First-principles data

With HSE06 hybrid DFT, we obtain for orthorhombic Na2EuMgSb2 [Pmc21, #26] a computed band gap of 0.98 eV.